amorphous InGaZnO4 of low density (5.53 g/cm³), O atom (bonded to 3 In; 3.19 Å from the defect) at an O vacancy holding two H (charge 0; as two H on metals; the missing O was bonded to 2 In and 2 Zn; nearest metals In at 2.0 Å, Zn at 2.2 Å, In at 2.3 Å, Zn at 2.5 Å and Zn at 3.5 Å) | r²SCAN (remark: such values missed their lab check; a learned potential made the glass) | ¹⁷O NMR quadrupolar coupling parameter C_Q: 3.81 MHz | quadrupole asymmetry parameter η: 0.63